Computed values

With MACE-MPA-0 (machine-learned potential), we obtain for TaNb$_{7}$P$_{8}$ (P2/m, No. 10) a polycrystalline shear modulus in the Voigt-Reuss-Hill approximation of 59.29 GPa and an E$_{Hill}$ of 152.1 GPa.